Simulation summary

InCu3 (C2/m, no. 12), Ga_In, 1 in 8
functional: r2SCAN meta-GGA
a-axis length: 5.402 Å
lattice parameter b: 5.398 Å
unit-cell edge length c: 7.941 Å
mean dopant–neighbour distance over the 12 closest atoms: 2.610 Å
volume change per atom: -1.474 %

Ta3GaN (Cmcm)
functional: r2SCAN meta-GGA
a-axis length: 3.275 Å
lattice parameter b: 10.54 Å
unit-cell edge length c: 8.262 Å
calculated density: 14.59 g/cc
average nearest-neighbor distance: 2.262 Å
average bond length from Ta to its 2 closest atoms: 2.183 Å

fluorite-type CoSi2 (Fm-3m, no. 225), Na_Si, 1 in 16
functional: r2SCAN meta-GGA
a-axis length: 5.366 Å
mean dopant–neighbour distance over the 4 closest atoms: 2.443 Å
volume change per atom: 2.908 %

Pd7ZrAs2 (I4/mmm, no. 139)
functional: r2SCAN meta-GGA
a-axis length: 4.074 Å
unit-cell edge length c: 19.88 Å